Ti2Mo3Si4 (P21/c), Bi substituting for Si (next to 4 Mo, 1 Si and 4 Ti), 1 in 16 | PET-OMAD-S (machine-learned potential) | energy of substitution 3.18 eV
La4Ni3O8 (I4/mmm, #139), chlorine-for-nickel substitution (site 2 of 2), 1 in 6 | r2SCAN | N(E) within ~0.4 eV of EF 0.199 states/eV per atom | spin polarization near EF -45.32 % | M_tot per cell 3.497 Bohr magnetons | maximum local spin moment 1.446 Bohr magnetons
LaSnSe (P4/nmm) | PBEsol | N(E) within ~0.2 eV of EF 0.539 states/eV per atom
(110)-oriented Fe2Pd8Au surface (C2/m, #12), 11.2 Å film | HSE12 | E_vac − EF 4.51 eV
Fe6AlGe (P-6m2, #187), neutral aluminum-on-iron antisite (site 2 of 2), 24-atom cell, from the pure elements | PET-OMat-S (machine-learned potential) | formation energy E_f -0.11 eV
Ba2Ca2PBiO (I4mm, #107), neutral barium vacancy (14-fold site), 35-atom cell | vdW-DF2 (remark: doubtful: the moment doesn't fit the electron count, so bands are partly filled on this k-mesh) | M_tot per cell 0.792 Bohr magnetons | maximum local spin moment 0.123 Bohr magnetons
CaCo2SiGe (I4mm), As substituting for Si, 1 in 5 | r2SCAN+rVV10 | N(E) within ~0.4 eV of EF 0.457 states/eV per atom
(001)-oriented Rh2In9 surface (P21/c, #14), 4.8 Å film | r2SCAN | γ_surf 0.84 J m-2